Simulation summary

| Crystal | Case | Functional | Remark | Single stable charge state over the full range of EF in the Si gap [e] |
|---|---|---|---|---|
| P≡Si3 in place of •Si≡Si3 near the (001) Si/Al2O3 interface | 0.6 Å from the bottom Al2O3/Si(001) interface (interface 2), on the Si side | HSE | one site in one model; shallow levels aren't counted | 0.00 |
| an N dangling bond (backed by two Si) with added F near the interface of Si2N2O on Si(001) | 3.2 Å into the amorphous Si2N2O from interface 2 | r²SCAN | one site in one model; shallow levels aren't counted; a lower structure may be missing | 0.00 |
| missing O atom near the Si(110) interface with nitrided SiO2 | at a depth of 3.4 Å in amorphous SiO2 from interface 1, 2-fold coordinated by Si | TASK | one site in one model; shallow levels aren't counted | 0.00 |
| a Si vacancy with added H near the interface of Si3N4 on Si(001) | 1.2 Å into the Si from interface 1 | HISS | one site in one model; shallow levels aren't counted; includes a wider rearrangement of the stack | -1 |